Simulation summary

formula & space group & system & theory & remark & formation energy E_f [eV] \\
\hline
YSc2AlN4 & C2/m, no. 12 & neutral Y antisite on the Al site (Y_Al), vs. pure elements, 32 atoms/cell & SevenNet-l3i5 (machine-learned potential) & - & -1.4 \\
Ni3Cu2Ga & Cmmm, no. 65 & neutral Ga antisite on the Cu site (Ga_Cu), vs. pure elements, 36 atoms/cell & MACE-MPA-0 (machine-learned potential) & - & -1.0 \\
ZrTiTe4 & P2/m, no. 10 & neutral N in an interstitial position (N_i), vs. pure elements, 48 atoms/cell & mBEEF & doubtful: it includes the strain energy of another functional's geometry & 0.0 \\
ScZr2ZnN & P4/mmm, no. 123 & neutral Zr vacancy defect (Vac_Zr), vs. pure elements, 30 atoms/cell & r2SCAN+D3(BJ) & - & 2.3 \\